formula	system	theory	remark	Fermi-level-independent charge state in the band gap of amorphous InGaZn$_{4}$O$_{7}$ [e]
C_i near the a-Al$_{2}$O$_{3}$/a-InGaZn$_{4}$O$_{7}$ interface	host: amorphous Al$_{2}$O$_{3}$, depth from interface 2: 2.0 Å, coordination at charge +2: 1 Al + 2 O, at charge 0: 2 Al + 1 O	HISS	one site in one model; shallow levels aren't counted; includes a wider rearrangement of the stack	2
C_i near the a-HfO$_{2}$/a-InGaZn$_{4}$O$_{7}$ interface	1.1 Å into the amorphous InGaZn4O7 from interface 2, bonded to 3 O at charge +4, bonded to 1 In + 2 O at charge 0	HISS	one site in one model; shallow levels aren't counted; its depth differs with its charge	4